crystal, symmetry, system, theory, remark, density of states within about 0.4 eV of the Fermi level [states/eV per atom]
MgLa4Zn, P4/mmm, "Sn substituting for Mg, 1 in 4", MS0, -, 1.187
NbWMo2Se8, Imm2, "neutral Se vacancy (site 4 of 4), 24-atom cell", r²SCAN+rVV10, "doubtful: the average over energy may be far from the value at the Fermi level itself, and can even change the other way", 0.168
WC-type NbN, P-6m2, "Nb-site Mo, dopant: Mo, 25%", vdW-DF-cx, -, 0.275
B2 PdCu, -, "Pd-site Ir, 1 of 16 replaced", r²SCAN+D3(BJ), "doubtful: the average over energy may be far from the value at the Fermi level itself, and can even change the other way", 0.992
Pt7Cu2, P-31m, -, WC, -, 1.151
RhO2, Pa-3, -, r²SCAN+D3(BJ)-ATM, -, 0.650
Mo5Ge3C, P63/mcm, "C-site N, 1 of 4 replaced", vdW-DF3-opt1, -, 0.740
LaPtSn, P31m, -, r²SCAN+rVV10, -, 0.355